* bare TiN(100), reaction HfCl4 → HfCl3* + Cl* at a full inhibitor layer of pyridine (bound by pyridine → C5H4N* + ½ H2; 4.5 per nm²), less one molecule per cell,, 1.78 nm² cell: r2SCAN+rVV10 (remark: an unconfirmed saddle; other bonds change too) reacting Hf-Cl distance at the transition state 3.52 Å, reacting Hf-N distance at the transition state 3.19 Å, reacting Cl-Ti distance at the transition state 2.38 Å
* clean W(110) surface, reaction HfCl4 → HfCl3* + Cl* at a full inhibitor layer of pentanenitrile (bound by BuCN → C5H8N* + ½ H2; 2.7 per nm²), lateral cell area: 1.48 nm²: r2SCAN+rVV10 reacting Hf-Cl distance at the transition state 2.66 Å, reacting Cl-W distance at the transition state 3.11 Å
* bare Pt(111), reaction HfCl4 → HfCl3* + Cl* at a full inhibitor layer of bis(dimethylamino)dimethylsilane (bound by SiMe2(NMe2)2 → SiC6H17N2* + ½ H2; 1.2 per nm²), less one molecule per cell,, 1.67 nm² cell: r2SCAN+rVV10 (remark: an unconfirmed saddle) reacting Hf-Cl distance at the transition state 4.07 Å, reacting Cl-Pt distance at the transition state 2.32 Å
* bare Ru(0001), reaction HfCl4 → HfCl3* + Cl* at a full inhibitor layer of trimethoxy(propyl)silane (bound by Si(nPr)(OMe)3 → SiC6H15O3* + ½ H2; 1.9 per nm²), less one molecule per cell,, 1.57 nm² cell: r2SCAN+rVV10 reacting Hf-Cl distance at the transition state 3.15 Å, reacting Hf-Ru distance at the transition state 2.49 Å, reacting Cl-Ru distance at the transition state 2.54 Å